At the r²SCAN+rVV10 level, an isolated Pd adatom at the A step of stepped Cu(111) (square microfacet) shows a minimum Cu distance at the step's foot of 2.49 angstrom, a q$_{Bader}$ at the step foot of -0.27 e and a magnitude of the Hirshfeld spin moment at the step's foot of 0.00 Bohr magnetons.